Simulation summary

isolated slab with 5 metal-atom layers built from bulk ferroelectric Pca21 HfO₂ in the (111) orientation, polar c axis, 45 Å² surface cell with 4 H₂O adsorbed per face and 1 H⁺ moved from the P+ face to the P− face
functional: one-shot HSE06 on r2SCAN+rVV10 orbitals and geometries
remark: not checked against measurements; some molecules are loosely bound and turn easily; sensitive to the arrangement of H; the k-mesh can miss a band edge
electron affinity of the P+ face measured from the bulk EC: 0.75 eV
electron affinity from the bulk CBM at the negative polar surface: -0.25 eV

isolated slab with 6 metal-atom layers built from bulk ferroelectric Pca21 ZrO₂ in the (001) orientation, polar c axis, 27 Å² surface cell with 1 H₂O adsorbed per face and 1 H⁺ moved from the P+ face to the P− face
functional: r2SCAN+rVV10
remark: not checked against measurements; sensitive to the arrangement of H; the k-mesh can miss a band edge
electron affinity of the P+ face measured from the bulk EC: 2.41 eV
electron affinity from the bulk CBM at the negative polar surface: 1.44 eV